Computed values

- Mn4CoGe (space group P42/mmc): DFT-r2SCAN calculated Eg 0.00 eV
- Au7Sn2C (space group P-1): DFT-r2SCAN mass per unit volume 14.06 g/cm3, decomposition energy (negative if stable) 35 meV/atom, atomization energy per atom 3.83 eV per atom, electronic DOS g(EF) 0.28 per eV per atom
- La12Ni7 (space group Im-3): DFT-r2SCAN atomic volume 26.6 Å3/atom
- Li5AsO (space group Ama2): r²SCAN+rVV10 net spin moment 0.00 μB per atom
- TaMoO4 (space group P-1): DFT-r2SCAN atomic volume 11.5 Å3/atom
- CaZn2O3 (space group R-3m): DFT-r2SCAN calculated minimum direct band gap 2.59 eV
- hexagonal Mn3Ge (space group P6_3/mmc): r²SCAN, by a search for non-collinear orders M_tot (noncollinear) 0.00 μB per formula unit
- Sr2AlS3 (space group Pc): DFT-r2SCAN atomic volume 27.6 Å3/atom
- Co2TeBr2 (space group I-4m2): r²SCAN+rVV10 maximum atomic magnetic moment μ_max 2.31 μB, magnetisation μ0M 0.00 T, magnetic energy difference ΔE = E_other − EFM (lowest-energy other order) -137 meV per magnetic atom
- LiCoF4 (space group P21/c): DFT-r2SCAN E_form -2.53 eV per atom
- MnCu4Sn (space group F-43m), (1 1 0) facet: DFT-r2SCAN work function 4.29 eV
- Co2Mn5S8 (space group Cm): DFT-r2SCAN (remark: the magnetic order is undecided) net spin moment 0.47 μB per atom
- CrV3O6 (space group P1): r²SCAN+U shear modulus of elasticity 99 GPa, Young modulus 260 GPa
- HfNi4As4 (space group C2/m): r²SCAN+rVV10 E_form -0.45 eV per atom
- C20H2O10N20Se18 (space group P-1): HSE06+D3 calculated Eg 1.03 eV
- Zn3BN3 (space group P2_1/c): DFT-r2SCAN net spin moment 0.00 μB per atom